Computed values

formula	symmetry	system	theory	remark	surface energy [J m⁻²]
C54 TiGe2	-	(010) surface, 8.5 Å film	SevenNet-0 (machine-learned potential)	-	0.78
Y2PtIn	P4/mmm	(110) surface, 10.0 Å film	HSE06	doubtful: it includes the strain energy of another functional's geometry	0.95
AlBAs2	R3m	(11-20) surface, 7.3 Å film	PBEsol	-	0.65
CdHg2ZnS4	P3m1	(11-20) surface, 6.1 Å film	PBEsol	-	0.32